DFT results

PET-MAD-S 1.6 (machine-learned potential) gives orthorhombic In5NP4 (space group Imm2) a bulk modulus K of 74 GPa.
SevenNet-0 (machine-learned potential) predicts that trigonal magnesium antimonate (space group P-31m) (remark: without LO-TO splitting) has a highest phonon wavenumber at q = 0 (without LO–TO splitting) of 625 cm⁻¹.
r2SCAN meta-GGA gives rhombohedral GaAl3BP5 (space group R3m) (-2% biaxial strain in the (0001) plane) a unit-cell edge length a of 3.675 angstrom, a c-axis lattice parameter of 46.66 angstrom, a density of 2.888 g cm⁻³, an average distance from each atom to its closest neighbor of 2.224 angstrom, a minimum distance from P to its nearest neighbors of 1.961 angstrom and a distance from P to its farthest first-shell neighbor of 2.373 angstrom.
rev-vdW-DF2 predicts that tetragonal TaTiPd2 (space group P4mm) has a formation energy of -0.47 eV atom⁻¹.
r²SCAN+D3(BJ) predicts that monoclinic CdThBr6 (space group C2/m) has a volume per atom of 33.7 Å^3/atom.
GGA-PBEsol predicts that monoclinic Sr4ZnCdBi4 (space group Cm) (+2.4% biaxial strain in the (001) plane) has a softest optical mode frequency at q = 0 (negative if unstable) of 39.05 cm⁻¹.
GGA-PBEsol predicts that tetragonal Y2CoCuC (space group P4/mmm) has a bulk modulus K of 118 GPa.
PET-OMat-S (machine-learned potential) predicts that trigonal BaSr2ZrAl2O9 (space group P-3m1) (-1% biaxial strain in the (0001) plane) has a softest optical mode frequency at q = 0 (negative if unstable) of 97.84 cm⁻¹.
PBEsol+DMFT gives Co4Rh (space group I4/m) a max. long-lived d moment (PM state) of 0.847 μ_B, a maximum instantaneous local moment of a d shell of 1.669 μ_B and a ratio of the quasiparticle effective mass to the band mass of 2.333.
HSE06 hybrid DFT gives tetragonal LiPdH (space group P4/mmm) a computed band gap of 0.00 eV.
GGA-PBEsol predicts that monoclinic Mg4InGaAs2N8 (space group Pm) has a Voigt–Reuss–Hill shear modulus of 71.82 GPa, a Young's modulus E in the Hill approximation of 184.5 GPa, a Poisson's ratio from the Hill-averaged bulk and shear moduli of 0.284, a vL (polycrystal) of 7.211 km s⁻¹ and an isotropic aggregate VS of 3.957 km s⁻¹.
r²SCAN+SOC gives ScIn3 (space group Fm-3m) a DOS within ~0.2 eV of EF of 0.760 states/eV per atom and an average electron speed at the Fermi level of 6.352 10⁵ m/s.
r2SCAN meta-GGA gives tetragonal NaHg2GaTe4 (space group I-42m) (remark: without LO-TO splitting) a highest phonon wavenumber at q = 0 (without LO–TO splitting) of 202 cm⁻¹.
MS2 predicts that Zr3Ir2CuAl3 (space group P-62m) (remark: doubtful: it includes the strain energy of another functional's geometry) has a formation energy of -0.76 eV atom⁻¹.
DD-RSH-CAM predicts that Cu2SnBr6 (space group R-3) has a computed band gap of 2.66 eV.
HSE06 hybrid DFT gives orthorhombic OsCu5 (space group Cmmm) a formation energy of 0.34 eV atom⁻¹.
r2SCAN meta-GGA gives tetragonal TbFe2B2 (space group I4/mmm) (remark: doubtful: it relaxed to a cell whose proportions differ from the given one's by over 8%) a softest optical mode frequency at q = 0 (negative if unstable) of 146.2 cm⁻¹.
r2SCAN meta-GGA predicts that trigonal niobium hemicarbide (space group P-3m1) (-3.6% uniaxial strain along [0001], other dimensions held) has a DOS within ~0.2 eV of EF of 0.415 states/eV per atom, an average electron speed at the Fermi level of 3.407 10⁵ m/s, an energy difference ΔE with respect to the unstrained lattice of 27.94 meV per atom and a tension-positive uniaxial stress of -17.80 GPa.
GGA-PBEsol gives Li3Ti3Ir3SnSi2 (space group Imm2) (+2.25% biaxial strain in the (100) plane) (remark: without LO-TO splitting) a highest phonon wavenumber at q = 0 (without LO–TO splitting) of 487 cm⁻¹.
r²SCAN+SOC predicts that LuTiSi (space group P4/nmm) has a formation energy of -0.73 eV atom⁻¹.
GGA-PBEsol predicts that monoclinic calcium zirconium hexafluoride (space group C2/m) has a softest optical mode frequency at q = 0 (negative if unstable) of 29.38 cm⁻¹, an average high-frequency dielectric constant of 1.987 and a n_avg (long-wavelength limit, mean over directions) of 1.410.
rev-vdW-DF2 predicts that hexagonal CsKPdGe2 (space group P-6m2) has a formation energy of -0.04 eV atom⁻¹.
GGA-PBEsol predicts that BaAgAl3 (space group I4mm) (on the lattice of BaAgGa3) has a DOS within ~0.2 eV of EF of 0.483 states/eV per atom, an unscreened plasma energy averaged over polarisation directions of 4.828 eV, a free-carrier plasma energy in the ab plane of 5.084 eV, an orientation-averaged ρλ product of 14.03 10⁻¹⁶ Ω m², an ab-plane ρ × λ of 12.31 10⁻¹⁶ Ω m² and a ρ × λ parallel to the c axis of 19.43 10⁻¹⁶ Ω m².
GGA-PBEsol gives trigonal ScY3Ga2N6 (space group P3m1) (remark: doubtful) a directionally averaged hole effective mass (harmonic mean) of 2.511 mₑ.